DFT results

EAM (force field) gives CuPt-type PtAg a bulk modulus of 190 GPa.
DFT (r2SCAN) gives orthorhombic lithium gold oxide LiAuO [Fddd, orthorhombic] (at a pressure of 20 GPa) a volume of 11 Å³/atom.
DFT (r2SCAN) gives rhombohedral intermetallic PdAu [R-3m, rhombohedral] (+2.4% uniaxial deformation along [1-100], cell otherwise fixed) (remark: doubtful: the average over energy may be far from the value at the Fermi level itself, and can even change the other way) a density of states within about 0.2 eV of the Fermi level of 0.600 states/eV per atom.
hybrid DFT (HSE06) predicts that chalcopyrite magnesium silicon nitride (+1.6% uniaxial deformation along [001], cell otherwise fixed) has a calculated band gap of 4.7 eV. In experiments on unstrained MgSiN2 (Pna21), the band gap is 5.6 eV (X-ray emission and absorption).
DFT (PBE) predicts that cubic zinc gallium silicide Zn2GaSi [Fm-3m, cubic] (at a pressure of 12 GPa) has a lattice constant a of 6.162 Å, a density of 6.488 g/cm³, a mean distance to the nearest neighbour of 2.668 Å, a shortest distance from Zn to its first shell of neighbours of 2.668 Å, a longest distance from Zn to its first shell of neighbours of 2.668 Å and a change in volume of -12.82 %.
HSEsol predicts that monoclinic lithium indium gallium oxide Li2InGaO4 [C2/m, monoclinic] has a calculated smallest direct gap of 4.675 eV.
revPBE predicts that paraelectric lithium tantalate has a formation energy of -2.6 eV/atom. In the lab, LiTaO3 (hexagonal, R3c) shows a formation enthalpy of -2.9418 eV/atom (298 K).
DFT (PBE) predicts that cubic perovskite BaRuO3 [Pm-3m] (+2.25% shear strain between [110] and [001]) has a calculated band gap of 0.0 eV.
DFT (r2SCAN) gives In2Ga3P5 [R3m] a volume of 22 Å³/atom.
GFN1-xTB (tight binding) gives monoclinic ordered Ge0.25Si0.75 [C2, monoclinic] a volume of 21 Å³/atom.
SevenNet-0 (machine-learned potential) predicts that tetragonal sodium iron niobium oxide NaFeNb2O6 [P4/mmm, tetragonal] (at a pressure of 10 GPa) has a volume of 12 Å³/atom.
DFT (PBEsol) predicts that orthorhombic PZT 50/50 [Pmm2, orthorhombic] ((001) plane strained biaxially by -0.75%) has a longest distance from O to its first shell of neighbours of 2.095 Å and a strain normal to the (001) plane of 1.346 %.